indium-doped HfO₂ in the polar Pca2_1 phase, In on 6.25% of cation sites with compensating V_O on 1.56% of O sites ((111) film at +2% biaxial strain, one quasi-random Hf30In2O63 cell, uniform polarization reversal with oxygen crossing the cation planes, through Pbcm) was studied in DFT (r2SCAN) (remark: the same calculation in r2SCAN+rVV10 missed its lab check; real films switch at far lower fields), where its intrinsic coercive field from the path's steepest slope (forward) equals 19.2 MV/cm and its intrinsic coercive field from the path's steepest slope (backward) equals 20.2 MV/cm.
Within DFT-PBEsol, thulium-doped ZrO₂ in the polar Pca2_1 phase, Tm on 6.25% of cation sites with compensating V_O on 1.56% of O sites (stress-free, one quasi-random Zr30Tm2O63 cell, uniform polarization reversal through the tetragonal structure) (remark: the same calculation in r2SCAN+rVV10 missed its lab check; real films switch at far lower fields) is found to have an intrinsic coercive field from the path's steepest slope (forward) of 7.5 MV/cm and an intrinsic coercive field from the path's steepest slope (backward) of 6.3 MV/cm.
polar orthorhombic (Pca21) HfO2 with Sn on 6.25% of the cation sites ((001) film at 0% biaxial strain, one quasi-random Hf30Sn2O64 cell, uniform polarization reversal with the polar and spacer layers swapping roles) was studied in DFT (LDA) (remark: the same calculation in r2SCAN+rVV10 missed its lab check; real films switch at far lower fields), where its intrinsic coercive field from the path's steepest slope (forward) equals 17.5 MV/cm and its intrinsic coercive field from the path's steepest slope (backward) equals 17.6 MV/cm.
Within DFT-PBEsol, polar orthorhombic (Pca21) Hf0.5Zr0.5O2 with Sr on 3.12% of the cation sites and compensating vacancies on 1.56% of the O sites ((001) film at -1% biaxial strain, one quasi-random Zr16Hf15SrO63 cell, uniform polarization reversal with oxygen crossing the cation planes, through Pbcm) (remark: the same calculation in r2SCAN+rVV10 missed its lab check; real films switch at far lower fields) is found to have an intrinsic coercive field from the path's steepest slope (forward) of 18.3 MV/cm and an intrinsic coercive field from the path's steepest slope (backward) of 19.0 MV/cm.